Computed values

When a (201) slab of Hf3O (hafnium oxide) in Cmmm, no. 65 is calculated with DFT-r2SCAN, the E_surf is 2.1 J m⁻².